Calculated properties

Task: estimate the DFT-r2SCAN result for MgZn5O6 (P-3m1) (+1% uniaxial strain along [0001]).
Answer: static k value 21.6

Q: What does DFT-PBEsol give for rhombohedral CsLi₂BiBr₆ (R3̄, no. 148)?
A: The static k value is 8.8.

Task: estimate the DFT-PBEsol result for tetragonal Ag₂AlGaS₄ (I4̄, no. 82).
Answer: static k value 9.2

Task: estimate the DFT-PBEsol result for cubic BaSrAuAs (F4̄3m, no. 216) (remark: doubtful).
Answer: static k value 39.0

Q: What does r2SCAN+D3(BJ) give for YAP (yttrium monoaluminate)?
A: The static k value is 16.3.
In the lab, it shows a static permittivity of 16 (298 K).

Task: estimate the DFT-PBEsol result for MgGaScSe2Te2 (C2) (remark: doubtful).
Answer: static k value 11.0

Q: What does PBEsol+U give for cubic aluminium orthovanadate (F4̄3m, no. 216)?
A: The static k value is 4.5.

Task: estimate the DFT-r2SCAN result for monoclinic Na₂HPS₄ (Cm, no. 8).
Answer: static k value 6.5

Task: estimate the DFT-r2SCAN result for rhombohedral Ba₂CdTeO₆ (R3̄, no. 148) (+3.6% biaxial strain in the (0001) plane).
Answer: static k value 19.1

Q: What does DFT-PBEsol give for LiTaOsSi (F-43m)?
A: The static k value is 35.8.

Task: estimate the DFT-PBEsol result for tetragonal Mg₂CuGaSe₄ (I4̄2m, no. 121) (+2.4% uniaxial strain along [110]) (remark: doubtful).
Answer: static k value 9.8

Task: estimate the DFT-PBEsol result for trigonal ordered Cd₀.₅Zn₀.₅S (P3m1, no. 156) (+2% biaxial strain in the (0001) plane).
Answer: static k value 9.8

Q: What does DFT-r2SCAN give for ilmenite-type sodium metaniobate (R3̄, no. 148) (+1% biaxial strain in the (0001) plane)?
A: The static k value is 14.5.
Measurements on unstrained NaNbO3 (Pbcm) find a static permittivity of 600 (single crystal).

Q: What does DFT-PBEsol give for YAlSi2O7 (C2)?
A: The static k value is 10.7.

Q: What does r2SCAN+D3(BJ) give for monoclinic MgCdZn₂Te₂S₂ (P2, no. 3)?
A: The static k value is 9.3.

Task: estimate the DFT-PBEsol result for Rb2Zn2OSe2 (C2/m).
Answer: static k value 10.3

Task: estimate the DFT-r2SCAN result for triclinic K₆B₂AsP₃ (P1, no. 1).
Answer: static k value 8.7

Task: estimate the DFT-PBEsol result for Ba2SeH2 (I4/mmm).
Answer: static k value 13.2

Q: What does DFT-PBEsol give for 3C-carborundum (+1.5% shear strain between [110] and [001])?
A: The static k value is 10.4.
When unstrained SiC (β, F-43m) is measured, the static permittivity is 9.72 (300 K).

Q: What does DFT-PBEsol give for tetragonal BaGaAlSe₄ (P4/nbm, no. 125)?
A: The static k value is 9.6.

Q: What does DFT-PBEsol give for monoclinic Rb₂OsO₂F₄ (C2/m, no. 12) (remark: doubtful)?
A: The static k value is 8.6.

Task: estimate the DFT-PBEsol result for tetragonal sodium metaborate (I4̄2d, no. 122).
Answer: static k value 8.2

Task: estimate the r2SCAN+D3(BJ) result for cubic Sr₂ZrPdO₆ (Fm3̄m, no. 225).
Answer: static k value 27.6

Q: What does DFT-PBEsol give for MgSnPAs (I212121) (remark: doubtful)?
A: The static k value is 13.2.